Computed values

PBEsol gives Mg2Cd2ZnS5 (Imm2) (remark: without LO-TO splitting) a highest phonon wavenumber at q = 0 (without LO–TO splitting) of 395 cm^-1.